DFT results

| Crystal | Symmetry | Theory | Result |
|---|---|---|---|
| Hf15CaO31 | P1 | r²SCAN | conduction-band effective mass at 12° to the b direction 3.9 m0; m_e* at 17° from c 4.8 m0; effective electron mass at 17° to the a* axis 8.7 m0 |
| YLa2Na3S6 | C2/m | r²SCAN | electron m* (∥ b) 0.65 m0; effective electron mass at 3° to the a* axis 0.67 m0; m_e* at 3° from c 0.72 m0 |
| K3SmHo2Te6 | C2/m | r2SCAN+rVV10 | electron m* (∥ b) 0.41 m0; electron mass parallel to the a-axis 0.41 m0; effective electron mass along c* 0.73 m0 |
| RbTlCo2Br8 | P-1 | r2SCAN+U+rVV10 | conduction-band effective mass at 15° to the b direction 12 m0; m_e* (15° from [10−1]) 16 m0; m_e* (27° from [1−11]) 44 m0 |
| NaUO5B | Pbcm | r²SCAN | electron effective mass m_e* along the c direction 11 m0; electron m* (∥ b) 36 m0 |
| NaGeO(PO4) | C2/c | r²SCAN | m_e* at 6° from c 0.48 m0; electron m* (∥ b) 0.59 m0; effective electron mass at 6° to the a* axis 0.68 m0 |
| RbSnICl2 | P21/m | r2SCAN+rVV10 | electron mass parallel to the a-axis 0.12 m0; electron m* (∥ b) 2.6 m0 |
| C6H12MnO14P2 | P-1 | r2SCAN+U+rVV10 | m_e* (21° from [1−10]) 1.5 m0; m_e* (19° from [110]) 6.7 m0 |
| SrCaGaGeN | P21/m | r²SCAN | electron m* (∥ b) 0.39 m0; electron m* at 29° relative to the a–b plane normal 0.54 m0; electron effective mass in a direction tilted 29 degrees from the a axis 2.5 m0 |
| ThCe2Ca3P6 | C2/m | r2SCAN+rVV10 | electron m* at 5° relative to the a–b plane normal 17 m0; electron effective mass in a direction tilted 5 degrees from the a axis 35 m0; electron m* (∥ b) 47 m0 |
| NiTlFrF6 | Imma | r2SCAN+U | electron m* (∥ b) 0.70 m0; electron mass parallel to the a-axis 0.80 m0; electron effective mass m_e* along the c direction 0.89 m0 |
| CuNdSrSe2S | Cmcm | r²SCAN | electron mass parallel to the a-axis 0.35 m0; electron m* (∥ b) 0.83 m0; electron effective mass m_e* along the c direction 0.95 m0 |
| OsMg2LiH7 | P6_3/mmc | r²SCAN | electron effective mass in the ab plane 0.75 m0; electron effective mass m_e* along the c direction 1.2 m0 |
| NaFrCl2 | P4/nmm | r2SCAN+rVV10 | electron effective mass in the ab plane 0.37 m0; electron effective mass m_e* along the c direction 0.38 m0 |
| Zr2At3Cl3 | Amm2 | r2SCAN+rVV10 | electron m* (∥ b) 1.4 m0; electron effective mass m_e* along the c direction 1.6 m0; electron mass parallel to the a-axis 4.2 m0 |
| BiAsSe3 | P21/m | r2SCAN+rVV10 | m_e* at 10° from c 0.17 m0; electron m* (∥ b) 0.70 m0; effective electron mass at 10° to the a* axis 0.93 m0 |